Calculated properties

Li3Lu3Zn2Ag (#189) | r2SCAN+SOC | V/N 20.2 Å³/atom
InGa5B2Sb8 (#160) | MACE-MPA-0 (machine-learned potential) | bulk modulus 52 GPa